Simulation summary

[DFT (LDA)] polar orthorhombic (Pca21) HfO2 with Si on 6.25% of the cation sites, (001) film at +1% biaxial strain, one quasi-random Hf30Si2O64 cell, uniform polarization reversal through the tetragonal structure (remark: not checked against measurements; the polar phase is strongly distorted; the tetragonal structure is distorted): switching barrier = 33.1 meV per formula unit, energy of the reversed state relative to the start, with the dopants left in place = 13.3 meV per formula unit, spontaneous polarization (half the charge switched along c) = 40.7 μC/cm²
[DFT-PBEsol] anatase TiO2:In,Ta (4 In and 4 Ta at Ti sites, 8-formula-unit cell), lowest arrangement found, stress-free, space group P2/c, the ideal anatase cell's axes a ≤ b, single domain at 0 K and fixed strain (remark: the same calculation in r2SCAN+rVV10 missed its lab check): lowest principal static permittivity = 10.7, middle principal static permittivity = 12.4, highest principal static permittivity = 13.6
[r²SCAN+rVV10] H-covered 4H-SiC(000-1), reaction SiH2Cl2(g) + H* → SiH2Cl* + HCl(g) (exchange with a surface group; the two bonds swap partners) at a surface C atom, 0.98 nm² cell (remark: its k-points omit Γ, so the gap may be too wide): highest occupied level of the slab (before the step, relative to vacuum) = -4.18 eV, lowest unoccupied level of the slab (before the step, relative to vacuum) = -0.94 eV, highest occupied level of the slab (after the step, with any gaseous product gone, relative to vacuum) = -4.84 eV
[optB88-vdW//rev-vdW-DF2] the reaction Mo(NH)I2* → Mo(NH)I* + I* on Mo/N-terminated β-Mo2N(001) (remark: the same calculation in rev-vdW-DF2 missed its lab check; the program warned about an electronic state): activation barrier from the adsorbed reactant = 0.06 eV
[DFT-PBEsol] wurtzite-type Al0.75Sc0.25N with zinc substituted on 4.17% and hafnium on 4.17% of the cation sites, stress-free, one quasi-random Al32Sc12Hf2Zn2N48 cell (remark: the same calculation in r2SCAN+rVV10 missed its lab check): electromechanical coupling kt² = 19.8 %
[transition-state theory on r²SCAN+rVV10] β-Si3N4(0001) with a mixed termination of 6.0 NH and 6.0 F per nm², etch step (*N)2(*NH)SiF + HCl(g) → (*N)2SiClF···*NH2 (HCl adding across the Si-N back bond (to *NH)), 1.50 nm² cell (remark: this method missed its lab check on barriers): log10 of the rate of crossing the barrier in s⁻¹ (from the gas at 1 Torr, per free site, 25 °C) = -16.5, log10 of the rate of crossing the barrier in s⁻¹ (from the gas at 1 Torr, per free site, 250 °C) = -8.5, log10 of the rate of crossing the barrier in s⁻¹ (from the gas at 1 Torr, per free site, 600 °C) = -4.3, log10 of the rate constant of crossing the barrier in s⁻¹ (from the adsorbed state, 25 °C) = -11.4, log10 of the rate constant of crossing the barrier in s⁻¹ (from the adsorbed state, 250 °C) = -1.9, log10 of the rate constant of crossing the barrier in s⁻¹ (from the adsorbed state, 600 °C) = 3.1
[transition-state theory with Eckart tunneling on PW6B95-D3(BJ)//ωB97X-D3(BJ)] Mo(CO)5 + HI → MoHI(CO)5 (gas phase, oxidative addition) (remark: the same calculation in ωB97M-V missed its lab check on rates; in ωB97M-V at 300 °C it's limited by collisions, so only an upper bound; part of the path wasn't followed, so the barrier may be higher; one step's saddle wasn't found in DFT; overstated, as the saddle lies below the reactants; may be far slower at low pressure): log10 of the rate constant in cm³ molecule⁻¹ s⁻¹ (100 °C, high-pressure limit) = -9.6, log10 of the rate constant in cm³ molecule⁻¹ s⁻¹ (200 °C, high-pressure limit) = -9.6, log10 of the rate constant in cm³ molecule⁻¹ s⁻¹ (300 °C, high-pressure limit) = -9.5, log10 of the rate constant in cm³ molecule⁻¹ s⁻¹ (400 °C, high-pressure limit) = -9.5
[transition-state theory on r²SCAN+rVV10 (no better than guessing on published processes)] clean Ru(0001) slab versus a β-Si3N4(0001) slab with mixed termination (6.0 OH + 6.0 NH per nm²), initial uptake of tricarbonyl(2,3-dimethylbutadiene)ruthenium with no inhibitor, precursor at 10 Pa (remark: this method missed its lab check on sticking probabilities; first steps on ideal surfaces, not a film's selectivity; the limits are for a further step that takes 1 s or no time; the slab has a lower form; this approach missed its lab check on selectivity; uptake on Ru(0001) may be too high): lower limit of log10 of the uptake rate on Ru(0001) over that on hydroxylated Si3N4 (150 °C) = 13.5, lower limit of log10 of the uptake rate on Ru(0001) over that on hydroxylated Si3N4 (250 °C) = 12.0, lower limit of log10 of the uptake rate on Ru(0001) over that on hydroxylated Si3N4 (350 °C) = 11.0, upper limit of log10 of the uptake rate on Ru(0001) over that on hydroxylated Si3N4 (150 °C) = 14.8, upper limit of log10 of the uptake rate on Ru(0001) over that on hydroxylated Si3N4 (250 °C) = 14.0, upper limit of log10 of the uptake rate on Ru(0001) over that on hydroxylated Si3N4 (350 °C) = 12.6
[LAK on r²SCAN geometries] amorphous In-Ga-O with In:Ga = 3:1, Ga atom (bonded to 5 O at 1.81 to 2.12 Å), defect-free, quenched sample 1 (remark: such values missed their lab check; a learned potential made the glass; the sign means little, as η is near 1): quadrupole coupling C_Q of ⁷¹Ga = -19.6 MHz
[rev-vdW-DF2//r²SCAN+rVV10] a-Si2N2O (NH2: 1.7 nm⁻², OH: 3.4 nm⁻², NH: 3.4 nm⁻²), Mo(CO)6 adsorbed, 1.18 nm² cell (remark: not checked against measurements; one patch of a glass that a learned potential made; the slab has a lower form): molecular adsorption energy (negative if bound) = -0.49 eV
[r²SCAN-D4//ωB97X-D3(BJ)] process SbF2Cl(g) + e⁻ → SbF2(g) + Cl⁺(g) + 2e⁻ (remark: not checked against measurements): thermochemical threshold energy at 0 K = 16.69 eV
[HISS] c-elemental silicon, substitutional Tl, net spin 1 μB at charge 0 and 0 μB at charge -1: mass-weighted displacement ΔQ between the charge states (0/-1) = 1.98 amu^½ Å, largest displacement of an atom between the charge states (0/-1) = 0.12 Å
[scalar-relativistic ωB97M-V] isolated K⁰–I⁰ atom pair, lowest electronic state found, head-on collision, by centre-of-mass energy (remark: not checked against measurements): distance of closest approach (at 1000 eV) = 0.605 Å, distance of closest approach (at 3000 eV) = 0.411 Å
[r²SCAN+rVV10] amorphous Al2SiO5, reaction Si-O + H2O → Si-OH + H-O of one molecule with one Si-O bond, at one 1.66 Å bond picked as typical, with the attacked Si bonded to 4 O, and the leaving O to 1 Si and 2 Al at angles of 106° and 116° to the bond, at the transition state (remark: a learned potential made the glass; other bonds change too; the highest of 2 saddles; the attacked bond doesn't fully break; a higher saddle may lie on the way): distance from the attacked Si to the leaving O = 1.65 Å, distance from the attacked Si to the molecule's O = 2.54 Å, distance from the molecule's O to the transferred H = 2.15 Å, distance from the leaving O to the transferred H = 0.99 Å
[ωB97M-V//ωB97X-D3(BJ)] gas-phase dissociation Zr(CH2SiMe3)Cl3 → Zr(CH2SiMe3)Cl2 + Cl (remark: not checked against measurements): bond dissociation energy at 0 K = 5.11 eV
[r²SCAN + transition-state theory with r²SCAN vibrations] diplatinum silicide [I4/mmm, No. 139], 0.2 at.% excess Pt (remark: this method missed its lab check on diffusion in compounds; a lower path may exist): Arrhenius activation energy at 300 °C of the net-transport (not tracer) diffusivity of whole formula units (in the basal plane) = 2.89 eV, log10 of the net-transport (not tracer) diffusivity of whole formula units in cm²/s at 100 °C (in the basal plane) = -41.0, log10 of the net-transport (not tracer) diffusivity of whole formula units in cm²/s at 300 °C (in the basal plane) = -27.0, log10 of the net-transport (not tracer) diffusivity of whole formula units in cm²/s at 400 °C (in the basal plane) = -23.2, prefactor of the net-transport (not tracer) diffusivity of whole formula units (in the basal plane) = 0.03 cm²/s, activation volume of the net-transport (not tracer) diffusivity of whole formula units (in the basal plane) = 0.73 atomic volumes
[binary-encounter-Bethe (BEB) theory on Hartree-Fock orbitals with an ωB97M-V threshold] gaseous AlH(OEt), name: ethoxohydridoaluminium (remark: not checked against measurements): electron-impact ionization rate coefficient (Maxwellian electrons, kT = 2 eV) = 5.7e-16 m³/s, electron-impact ionization rate coefficient (Maxwellian electrons, kT = 3 eV) = 3.2e-15 m³/s, electron-impact ionization rate coefficient (Maxwellian electrons, kT = 5 eV) = 1.7e-14 m³/s, electron-impact ionization rate coefficient (Maxwellian electrons, kT = 10 eV) = 7.7e-14 m³/s
[r²SCAN-D4//ωB97X-D3(BJ)] polar dissociation of an isolated BCl2(NH2) molecule to BCl2⁺ and NH2⁻ by electron impact (remark: not checked against measurements): thermochemical threshold energy at 0 K = 12.40 eV
[HSE06 ΔSCF on r²SCAN+rVV10 geometries] α-cristobalite SiO2(101) with 4.9 single silanols per nm², Sn atom (in Cl3H2HfO3Sn; bonded to 3 O, and to 2 O of the surface) of the adsorbed product of the step Sn-O-H* + HfCl4 → Sn-O-HfCl3* + HCl (earlier: SnCl4 binds at O-H and loses Cl as HCl, then H2O replaces the grafted group's Cl with OH, releasing HCl (three times)), coverage 0.61 per nm² (remark: its lab check passed, but had no case like this; its calibration, in a metal, may not carry over; the product may have lower forms): core-level Sn 3d5/2 binding energy (from the vacuum level of the adsorbate-free surface, calibrated to one measured line) = 493.97 eV
[optB88-vdW//r²SCAN+rVV10] Ru(0001) (clean surface), bis(ethylcyclopentadienyl)ruthenium adsorbed on a full inhibitor layer of chlorotrimethylsilane (bound by SiMe3Cl → SiC3H8Cl* + ½ H2; 1.9 per nm²), less one molecule per cell,, 1.57 nm² cell (remark: not checked against measurements; includes a rearrangement of the surface; the inhibitors move aside, over an unknown barrier; the reference layer relaxed to a lower form): molecular adsorption energy (negative if bound) = -1.46 eV
[vdW-DF2] SiMe2(NMe2)2 adsorbed on bare CoSi2(111), ending in a Si-Co-Si trilayer, coverage 0.91 per nm², intact (remark: not checked against measurements): adsorption energy (negative if bound) = -0.60 eV
[DFT-PBEsol] NiSi2, (221) surface, fluorite structure, unreconstructed, terrace ending in a whole Si-Ni-Si layer, vicinal to (111), third lowest-energy edge termination in PBEsol at midway chemical potentials, whose least coordinated atom is Si with 4 neighbours, with 1 more Si atom per period than the crystal and its terraces would have (remark: not checked against measurements): surface energy (chemical potentials midway between the pure elements' limits) = 1.54 J/m²
[DFT-HSE06] V_O defect in the interface region of a-Al2O3 on a-InGaZn4O7, 0.4 Å into the amorphous Al2O3 from interface 2, at a site bonded to 2 Al + 1 In (remark: one site in one model; this method missed its lab check): isotropic In-115 hyperfine coupling of the atom with the most spin (charge state +1) = 4111.7 MHz
[DFT-HSE06] beta1-Mg3In, r2SCAN structure: product ρλ of resistivity and mean free path (constant mean free path, along a) = 13.0 ×10⁻¹⁶ Ω m², product ρλ of resistivity and mean free path (constant mean free path, along c) = 12.4 ×10⁻¹⁶ Ω m², product ρλ of resistivity and mean free path (constant mean free path, from the conductivity's mean over directions) = 12.8 ×10⁻¹⁶ Ω m²
[ωB97M-V//r²SCAN+rVV10] LaF3(0001) facet, reaction La* + 3 F* + Ga(NMe2)3(g) → La vacancy + LaF2(NMe2)(g) + GaF(NMe2)2(g) at a top La atom (originally bonded to 9 F), 1.33 nm² cell (remark: r2SCAN+rVV10 missed its lab check on which materials etch): overall reaction energy per atom removed = 7.34 eV
[r²SCAN+rVV10] hydroxylated β-Ga2O3(010) surface (initially 5.8 terminal OH nm⁻² and 5.8 bridging OH nm⁻²) at an adsorbed HF coverage of 1.5 nm⁻², removal of one surface atom as H2O(g), 1.37 nm² cell (remark: not checked against measurements; an upper bound): removal energy (at the easiest site found, with any ligands taken from the surface) = 1.14 eV
[rev-vdW-DF2] otherwise H-terminated Ge(001)-2×1, band of the bend of GeH bonded to two Ge (the higher in wavenumber of 2 such; one mode per cell) at the reacting site after the step GeH3* → GeH* + H2(g) (at the two atoms of one dimer (Ge-GeH3 and Ge-H)), 2.6 nm² cell (remark: the product may have lower forms): harmonic wavenumber = 594 cm-1
[rev-vdW-DF2] acetic acid adsorbed on bare Co(0001), coverage 1.19 per nm², intact: shortest bond from adsorbate O to surface Co = 2.03 Å
[HSE06 ΔSCF on r²SCAN+rVV10 geometries] hydroxylated α-Al2O3(0001), with 15.3 bridging OH per nm², Cl atom (in ClHSi; bonded to Si) of the adsorbed product of the step O-H* + O-SiHCl2* → (O)2SiHCl* + HCl (earlier: SiHCl3 binds at O-H and loses Cl as HCl), coverage 0.73 per nm² (remark: not checked against measurements; the product may have lower forms): core-level Cl 2p3/2 binding-energy shift (relative to Cl bonded to Si in gaseous SiHCl3) = -3.09 eV
[optB88-vdW//rev-vdW-DF2] reaction Ti(CH3CH(CH2)CH3)CpCl2* → TiCpCl2* + CH3CH(CH2)CH3* on Al-terminated Al3Ti(110) (remark: this method puts whole depositions too far uphill): reaction energy (each species adsorbed separately) = -0.81 eV
[ωB97M-V/C-PCM//B3LYP-D4] the aqueous cleavage of the Ti-O bond of Ti(OH)3-OTi(OH)3 (a cluster model of TiO2) by two HF, 3 further explicit waters, etchant at 1 mol/L, its parts already together, a path on which the metal first binds the new group (remark: this method missed its lab check; the change with temperature is unreliable; the metal has fewer neighbors than in many solids, so may react far more easily than its film; the metal may hold too few waters; ωB97M-V's barriers on metals are below measured ones; forms with a further bridge, which can be much lower, were left out): log10 of the Eyring rate per bond in s⁻¹ (80 °C, 1 mol/L of preassociated etchant) = 3.5
[r²SCAN+rVV10] a free-standing (111) film of 4 cation layers cut from polar orthorhombic (Pca21) HfO2, polar axis c, with 4 H2O taken up on each face and 1 × (H⁺ taken off on the positive face and H⁺ added on the negative face) per 45 Å² cell (remark: not checked against measurements): mean bond length of O bound to 3 cations (at the polarization's positive face) = 2.12 Å, mean Bader charge of O bound to 3 cations (at the polarization's positive face) = -1.32 e, mean bond length of O bound to 4 cations (at the polarization's positive face) = 2.16 Å, mean Bader charge of O bound to 4 cations (at the polarization's positive face) = -1.33 e, mean bond length of OH bound to 1 cation (at the polarization's positive face) = 2.10 Å, mean Bader charge of OH bound to 1 cation (at the polarization's positive face) = -0.68 e